Calculated properties

- rutile MoO2 (P42/mnm), (110) surface, 9.8 Å film: r2SCAN meta-GGA net moment 0.67 μB/atom
- CoAl5(10-10) slab (P-3m1, no. 164), 12.1 Å thick film: optB88-vdW net moment 0.06 μB/atom
- La2FeAlO6 (I4/m, no. 87): HSE06 hybrid DFT (remark: not the ground state) net moment 0.50 μB/atom
- Cu3Co (R-3m): TM net moment 0.39 μB/atom
- Fe6Co5Ni(10-10) slab (P-3m1, no. 164), 3.4 Å thick film: GGA-PBEsol net moment 2.19 μB/atom
- Fe3Co3Ni2 (Fmmm): r2SCAN meta-GGA net moment 1.90 μB/atom
- Ba3MnN3(0001) slab (P6_3/m, no. 176), 5.4 Å thick film: r2SCAN meta-GGA (remark: doubtful) net moment 0.14 μB/atom
- RuCoCu(10-10) slab (P-3m1, no. 164), 8.9 Å thick film: r2SCAN meta-GGA net moment 0.81 μB/atom
- RuIr3Co2 (P-1, no. 2): PBEsol+SOC (remark: not the ground state) net moment 0.36 μB/atom
- MnCuGa, (11-20) film, with a thickness of about 8 Å: HISS net moment 1.37 μB/atom
- Sc4AgCu (P4/mmm), (110) surface, 4.6 Å film: GGA-PBEsol net moment 0.00 μB/atom
- HfMoZr6O16 (I222, no. 23): GGA-PBEsol net moment 0.08 μB/atom
- NiCo2Ge2(11-20) slab (P-6m2, no. 187), 5.8 Å thick film: r2SCAN+rVV10 (remark: not the ground state) net moment 0.58 μB/atom
- ScHfIrCo(110) slab (F-43m, no. 216), 6.7 Å thick film: r2SCAN meta-GGA net moment 0.15 μB/atom
- CrFe2Al (F-43m, no. 216): optPBE-vdW (remark: doubtful) net moment 0.61 μB/atom; vs measured: CrFe2Al (L2_1, Fm-3m): saturation moment per atom 0.417 μB
- CrPd4(001) slab (I4/m, no. 87), 7.7 Å thick film: HSEsol (remark: not the ground state) net moment 0.73 μB/atom